DFT results

| Formula | Space group | Method | C–H nearest-neighbor distance [Å] | Nearest-neighbour C–C distance [Å] | C–O nearest-neighbor distance [Å] | C–Br nearest-neighbor distance [Å] |
|---|---|---|---|---|---|---|
| C$_8$H$_4$Br$_2$O$_2$ | C2/c | r²SCAN+rVV10 | 1.08 | 1.36 | 1.36 | 1.87 |